Simulation summary

Task: estimate the r2SCAN+rVV10 result for rock-salt MgO with 2 Ga for Mg and 1 Mg vacancy in 16 formula units (lowest arrangement found, stress-free, space group I4/mmm) (remark: not checked against measurements).
Answer: mean Mg–X distance (X = bonded atom) 2.091 angstrom, minimum Mg bond distance d_min 1.975 angstrom, Mg effective coordination number 5.9, maximum magnesium offset with respect to its site in the ideal structure 0.07 angstrom, mean Ga–X distance (X = bonded atom) 1.995 angstrom and minimum Ga bond distance d_min 1.908 angstrom